Calculated properties

When Vac_Zn–Cu_Zn in zinc(II) oxide (net spin 3 μB at charge 0 and 2 μB at charge -1) is calculated with HISS (remark: this method missed its lab check), the (0/−1) acceptor level above the valence band is 1.27 eV and the (0/−1) acceptor level below the conduction band is 2.19 eV.

We ran HSE06 on the point defect Mn_Sn in rutile stannic oxide (net spin 3 μB at charge 0 and 4 μB at charge -1) and found that its (0/−1) acceptor level above the valence band is 2.37 eV and its (0/−1) acceptor level below the conduction band is 0.50 eV.

When Be on Ga's site next to Ca on Ga's site in wurtzite GaN in P63mc (in its lowest form at each charge) is calculated with r2SCAN (remark: the pair may not be bound; its two charges lie on unlike sites or axes; not checked against measurements), the (−1/−2) double acceptor level above the valence band is 0.98 eV, the pressure coefficient of the energy separation from the VBM up to the (-1/-2) level is 8 meV/GPa and the d(EC − ET)/dp, -1/-2 level is 28 meV/GPa.

We ran r2SCAN on a vanadium dopant on a Si site complexed with a Cl dopant on a C site in 4H-silicon carbide (on the hexagonal site of C and the hexagonal site of Si, net spin 2 μB at charge 0 and 3 μB at charge -1, in a metastable form at charge 0) (remark: the spin is unsure; depends on the cell's size; this method missed its lab check) and found that its (0/−1) acceptor level above the valence band is 2.38 eV and its (0/−1) acceptor level below the conduction band is 0.23 eV.

When the point defect Hf_Cd in Mg₃CdTe₄ in P4̄3m (an ordered alloy) is calculated with r2SCAN+rVV10 with HSE06 band edges (remark: spin-orbit coupling matters here, and is left out; less sure for a partly filled d or f shell; the host's gap may be too narrow), the (+2/+1) double donor level above the valence band is 1.48 eV, the (+2/+1) double donor level below the conduction band is 1.27 eV, the (+1/0) donor level above the valence band is 2.29 eV and the (+1/0) donor level below the conduction band is 0.46 eV.

When the point defect Taᵢ in rhombohedral bismuth(III) selenide is calculated with HSE06 (remark: a lower state may be missing; spin-orbit coupling matters here, and is left out; less sure for a partly filled d or f shell; this method missed its lab check), the (+4/+3) transition level above the valence band is 0.77 eV and the (+4/+3) transition level below the conduction band is 0.07 eV.

When the point defect Mg_B in h-boron nitride in P6₃/mmc (net spin 1 μB at charge 0 and 0 μB at charge -1) is calculated with DD-r2SCAN (remark: it has rearranged away from the named sites), the (0/−1) acceptor level above the valence band is 2.46 eV and the (0/−1) acceptor level below the conduction band is 4.28 eV.

We ran HSE06 on the point defect Cr_Zn in zinc-blende ZnS (in its lowest form at each charge) (remark: not checked against measurements) and found that its (0/−1) acceptor level above the valence band is 2.70 eV, its pressure coefficient of the energy separation from the VBM up to the (0/-1) level is -2 meV/GPa and its d(EC − ET)/dp, 0/-1 level is 65 meV/GPa. As measured, ZnS (phase not stated) has a defect level above the valence band of 2.78 eV (for Cr, single acceptor (0/-), optical value).

When S_O–Li_Ga in β-gallium(III) oxide (in its lowest form at each charge) is calculated with r2SCAN (remark: not checked against measurements), the (0/−2) transition level above the valence band is 1.62 eV, the pressure coefficient of the energy separation from the VBM up to the (0/-2) level is 11 meV/GPa and the d(EC − ET)/dp, 0/-2 level is 34 meV/GPa.

When C on Si's site next to a vacancy of N in beta-Si3N4 in P63/m (on the N site with 3 Si neighbours at a mean 1.73 Å, net spin 0 μB at charge +1 and 1 μB at charge 0) is calculated with HSE06, the (+1/0) donor level above the valence band is 3.11 eV and the (+1/0) donor level below the conduction band is 2.66 eV.

We ran DD-r2SCAN on the point defect Bᵢ in alpha-quartz silicon dioxide in P3₂21 (net spin 0 μB at charge -1 and 1 μB at charge -2, in a metastable form at charge -2) and found that its (−1/−2) double acceptor level above the valence band is 9.33 eV and its (−1/−2) double acceptor level below the conduction band is 1.25 eV.

We ran DD-PBE0 on r2SCAN geometries on an Ir atom inserted into amorphous SiOCN containing 11% H (mean over cells' lowest sites) (remark: not checked against measurements; the glass is a bond-switching model) and found that its (+2/+1) double donor level above the valence band is 1.42 eV, its (+1/0) donor level above the valence band is 2.78 eV and its (0/−1) acceptor level above the valence band is 4.28 eV.

When fluorine ad-atom on a single freestanding sheet of 2H-phase WTe₂ is calculated with dielectric-dependent range-separated hybrid r2SCAN (remark: such values missed their lab check), the (+1/−1) transition level above the valence band is 0.64 eV, the (+1/−1) transition level below the conduction band is 1.26 eV and the CTL (+1/-1) w.r.t. vacuum is -4.56 eV.

When Hᵢ–Ga_As in gallium(III) arsenide (net spin 0 μB at charge +1 and 1 μB at charge 0) is calculated with DD-r2SCAN (remark: the spin is unsure), the (+1/0) donor level above the valence band is 0.13 eV and the (+1/0) donor level below the conduction band is 1.22 eV.

We ran r2SCAN with HSE06 band edges on the point defect In_C in silicon carbodiimide nitride in Aea2 (remark: an unsure finite-size correction; the carriers may be the host's own; a charge may not be stable; the host's gap may be too narrow; this method missed its lab check) and found that its (−2/−3) triple acceptor level above the valence band is 4.60 eV and its (−2/−3) triple acceptor level below the conduction band is 1.17 eV.

We ran G₀W₀@r2SCAN + r2SCAN+rVV10 relaxation energies on the point defect Oᵢ in Al₂SbAs in P4̄m2 (an ordered alloy) (remark: not converged with the cell's size; a lower state may be missing; spin-orbit coupling matters here, and is left out; not checked against measurements) and found that its (0/−1) acceptor level above the valence band is 0.51 eV.

When the point defect Sr_Be in bromellite (beryllia) is calculated with DD-RSH-CAM (remark: the host's gap may be too wide), the (+2/+1) double donor level above the valence band is 1.42 eV and the (+2/+1) double donor level below the conduction band is 10.24 eV.

We ran r2SCAN+rVV10 on r2SCAN geometries on an excess Mo atom in BPSG with B:P:Si = 3:2:14 (mean over cells' lowest sites) (remark: not checked against measurements; the glass is a bond-switching model) and found that its (+3/+2) triple donor level above the valence band is 0.23 eV, its (+2/+1) double donor level above the valence band is 2.28 eV and its (+1/0) donor level above the valence band is 2.36 eV.

We ran HSE06 on the point defect Be_Zn in inverse spinel zinc orthostannate in P4₁22 (on the 4a site with 6 O neighbours at a mean 2.13 Å) (remark: a charge may not be stable; the host's gap may be too narrow) and found that its (+1/0) donor level above the valence band is 0.44 eV and its (+1/0) donor level below the conduction band is 2.87 eV.

When Pd adsorbed on free-standing monolayer 1T-ZrS₂ is calculated with dielectric-dependent range-separated hybrid r2SCAN (remark: depends on the cell's size; the defect holds the carrier little better than the perfect sheet does; such values missed their lab check), the (+2/+1) double donor level above the valence band is 0.29 eV, the (+2/+1) double donor level below the conduction band is 2.56 eV and the CTL (+2/+1) w.r.t. vacuum is -7.21 eV.

When S_C–S_C in cubic diamond (carbon) (in its lowest form at each charge) is calculated with HSE06, the (+2/+1) double donor level above the valence band is 2.80 eV, the pressure coefficient of the energy separation from the VBM up to the (+2/+1) level is -13 meV/GPa and the d(EC − ET)/dp, +2/+1 level is 19 meV/GPa.

We ran r2SCAN on Ti on Hf's site next to a vacancy of O in monoclinic HfO2 in P21/c (on the O site with 4 Hf neighbours at a mean 2.20 Å, net spin 1 μB at charge -1 and 2 μB at charge -2) (remark: this method missed its lab check) and found that its (−1/−2) double acceptor level above the valence band is 4.33 eV and its (−1/−2) double acceptor level below the conduction band is 0.26 eV.

When Vac_Ga–Hf_In in IGZO in P2/m (with its cations ordered, on the In site with 6 O neighbours at a mean 2.19 Å, net spin 3 μB at charge +3 and 2 μB at charge +2) is calculated with HISS (remark: the same atoms are lower as another defect; the spin is unsure; an unsure charge correction; this method missed its lab check), the (+3/+2) triple donor level above the valence band is 1.04 eV and the (+3/+2) triple donor level below the conduction band is 3.00 eV.

When the point defect Pdᵢ in ferroelectric LN is calculated with r2SCAN with HSE06 band edges (remark: a lower state may be missing; less sure for a partly filled d or f shell; an unsure finite-size correction; a charge may not be stable; the host's gap is unsure; the guest may have taken a host atom's site), the (+4/+3) transition level above the valence band is 2.50 eV and the (+4/+3) transition level below the conduction band is 2.53 eV.